Compound; Symmetry; Case; Functional; Result
IrNiSi; P42/mmc; -; r²SCAN+rVV10; "electronic density of states near the Fermi level (within about 0.2 eV) 0.413 states/eV per atom; Drude plasma energy ħω_p averaged over directions 6.204 eV; ħω_p,ab 6.531 eV; c-axis Drude plasma frequency 5.491 eV; bulk resistivity × MFP, directional mean 10.35 10⁻¹⁶ Ω m²; resistivity–mean free path product in the basal plane 9.528 10⁻¹⁶ Ω m²"
Ga; Cmcm; under an applied pressure of 12 GPa; WC; electronic density of states near the Fermi level (within about 0.2 eV) 0.322 states/eV per atom
Ir3Au; Cmmm; -; optB88-vdW; "electronic density of states near the Fermi level (within about 0.2 eV) 1.552 states/eV per atom; mean Fermi speed 3.284 10⁵ m/s"
CaZnAsN; P4/nmm; constrained to the CaNiAsN lattice; r2SCAN meta-GGA; electronic density of states near the Fermi level (within about 0.2 eV) 0.167 states/eV per atom